rev-vdW-DF2 run on Ru(C2H4)Cl(CO)3(ads) on Ru(0001) (remark: a ligand is bound by another atom than usual; some starts fell apart, so it may be short-lived) finished: minimum Ru(ads)-Ru(surf) bond distance = 2.66 Å, closest C(ads)–Ru(surf) contact = 2.02 Å, closest O(ads)–Ru(surf) contact = 2.23 Å, closest Cl(ads)–Ru(surf) contact = 2.41 Å, length of the longest Ru-C bond within the adsorbed species = 2.32 Å, d_C–C of the adsorbed species = 1.38 Å